DFT results

Compound, Symmetry, Case, Theory, Remark, Result
Al5C3N, P63mc, (10-10)-plane biaxial strain: -1.5%, HSE12s, -, calculated minimum vertical band gap 2.320 eV
AgInGeTe2S2, C2, -, r²SCAN, -, transverse wave speed cT in a polycrystalline solid 1.691 km s⁻¹; Debye characteristic temperature from elastic data 182.0 K
SiSe2, P3221, -, HSE, -, calculated minimum vertical band gap 2.717 eV
Ni4CaS6O2, R-3m, -, PBEsol+DMFT, -, largest long-lived d-shell local moment in the paramagnetic state 0.292 μ_B; max. d-shell μ_inst 1.180 μ_B; quasiparticle mass enhancement 1/Z 1.600
Ni5GeAl, P4/mmm, -, HSE, doubtful: it relaxed to a cell whose proportions differ from the given one's by over 8%; without LO-TO splitting, top zone-centre optical mode 370 cm⁻¹
yttrium scandate, R3c, -, HSE, -, mean atomic volume 12.8 Å³/atom
NiSrSiN, P4/nmm, -, r²SCAN, -, calculated E_gap 0.00 eV
Al2Co3B2, Cmmm, -, GGA-PBEsol, -, bulk elastic modulus 204 GPa